Experiment gives unstrained SnO2 (P42/mnm) a static permittivity of 9 (ceramic). anatase-type SnO₂ (+3% [001] uniaxial strain, lateral dimensions fixed) was studied in DFT-LDA, where its static dielectric constant ε0 equals 10. Within DFT-LDA, SiIn (P63mc) is found to have a ΔEf of 0.5 eV/atom.